According to DFT-PBEsol, Tl3Sr2BaS3Cl3 (#8) (biaxially strained by +2% in the (001) plane, cell otherwise fixed) has a lowest ω_opt(Γ) (< 0 if imaginary) of 41.38 1/cm, an average high-frequency dielectric constant of 4.505 and a n∞ (orientational average) of 2.122.
At the DFT-PBEsol level, KCrO2 (Cmcm) shows a net magnetization of 0.00 μ_B/atom.
At the SevenNet-l3i5 (machine-learned potential) level, SrGaTaO5 (C2/c) (remark: without LO-TO splitting) shows a highest optical phonon frequency at Γ of 862 1/cm.
At the hybrid DFT (HSE06) level, BiZrLi (#129) shows a theoretical band gap of 0.00 eV.